Computed values

Formula & Space group & Theory & Remark & Result \\
\hline
C14H14Cl2N4Pb & P2/c & r2SCAN+rVV10 shifted to the HSE06 gap & - & refractive index at 589 nm (along b) 1.82; refractive index at 589 nm (at 21° from c) 1.88; refractive index at 589 nm (at 14° from a) 2.17 \\
KTaN2 & I-42d & r²SCAN & - & energy of formation -1.1 eV/atom \\
Sr3Pt2Sn2 & Pbcm & r²SCAN & - & electrons per atom (filled shells, Pt 5d) 9.3; band centre from the Fermi level (filled shells, Pt 5d) -3.20 eV; electrons per atom (filled shells, Sn 5s) 1.6; band centre from the Fermi level (filled shells, Sn 5s) -7.50 eV; electrons per atom (filled shells, Sn 5p) 3.6; band centre from the Fermi level (filled shells, Sn 5p) -2.23 eV \\
Th2CuC2 & I4/mmm & r²SCAN & - & wavelength (dip in reflectance) 390 nm; reflectance (dip in reflectance) 35 % \\
Ca2Pd2Au15 & R-3m & r²SCAN & - & interband ε2 (3 eV) 9.5; interband ε2 (5 eV) 4.4 \\
Cs2CdCrBr6 & I4/mmm & r2SCAN+U+rVV10 & - & electron mass (in the ab plane) 0.81 m_e; electron mass (along c) 0.30 m_e \\
Rb2MgSnTe4 & I-42m & r2SCAN+rVV10 & - & band centre from the valence band top (filled shells, Te 5s) -10.05 eV; electrons per atom (filled shells, Te 5p) 4.8; band centre from the valence band top (filled shells, Te 5p) -1.35 eV \\
Mg2Pd4AuBi & R-3m & r²SCAN & elastically unstable & density 10.7 g/cm³ \\
YAsSe & P4/nmm & r²SCAN & - & states at the Fermi level per eV per atom of its element (Y 4d) 0.053; states at the Fermi level per eV per atom of its element (As 4s) 0.024; states at the Fermi level per eV per atom of its element (As 4p) 0.18; states at the Fermi level per eV per atom of its element (Se 4p) 0.086 \\
Bi2Cu2InO4Te2 & I4/mmm & r2SCAN+rVV10 & - & mean Bader basin volume (Bi) 20.5 Å³; mean Bader basin volume (Cu) 13.4 Å³; mean Bader basin volume (In) 11.8 Å³; mean Bader basin volume (O) 12.8 Å³; mean Bader basin volume (Te) 31.7 Å³ \\
EuAt2·2H2O & C2/c & r²SCAN & - & sizes of spin moments (with spin-orbit coupling, Eu) 6.83 μB; net spin moment (with spin-orbit coupling) 6.98 μB per formula unit \\
La2CoPd3As4 & P-4m2 & r²SCAN & - & states at the Fermi level per eV per atom of its element (La 5d) 0.27; states at the Fermi level per eV per atom of its element (La 4f) 0.075; states at the Fermi level per eV per atom of its element (Co 3d) 0.28; states at the Fermi level per eV per atom of its element (Pd 4d) 0.16; states at the Fermi level per eV per atom of its element (As 4s) 0.019; states at the Fermi level per eV per atom of its element (As 4p) 0.22 \\
Ag3TcBr7 & Cm & r2SCAN+rVV10 shifted to the HSE06 gap & - & theoretical onset above band gap 0.04 eV; onset of direct absorption at 10 per μm 2.25 eV; direct absorption at 589 nm 8.2 per μm; efficiency of an ideal solar cell 0.5 μm thick by direct absorption 22.6 % \\
C12H8O14Sr2 & P-1 & r2SCAN+rVV10 & - & elastic constant (C44) 43.9 GPa; elastic constant (C55) 11.4 GPa; elastic constant (C66) 8.4 GPa; elastic constant (C14) 1.5 GPa; elastic constant (C15) -2.7 GPa; elastic constant (C16) 1.1 GPa \\
C8H7Br2NO & P21/c & r2SCAN+rVV10 & - & mean Bader basin volume (C) 9.6 Å³; mean Bader basin volume (H) 5.4 Å³; mean Bader basin volume (O) 16.9 Å³; mean Bader basin volume (N) 15.5 Å³; mean Bader basin volume (Br) 33.2 Å³ \\
TaFeNi & Imma & r²SCAN & - & nearest neighbours (Fe–Fe) 2.37 Å; nearest neighbours (Ni–Ni) 2.40 Å; nearest neighbours (Ta–Ni) 2.79 Å \\